| Formula | Symmetry | Method | Result |
|---|---|---|---|
| YTiFe₁₁C | No. 44 | r2SCAN + spin-orbit coupling | Y orbital moment for magnetization along the a axis -0.007 Bohr magnetons; Ti orbital moment for magnetization along the a axis -0.018 Bohr magnetons; orbital moment μ_L of Y for b-axis magnetisation -0.006 Bohr magnetons; orbital moment μ_L of Ti for b-axis magnetisation -0.020 Bohr magnetons; orbital moment μ_L of C for b-axis magnetisation -0.004 Bohr magnetons |
| Co3RhPt12 | P4/mmm | r2SCAN + spin-orbit coupling | orbital moment μ_L of Rh for spins parallel to the c axis 0.028 Bohr magnetons; m_orb(Rh) for M ∥ [110] 0.032 Bohr magnetons |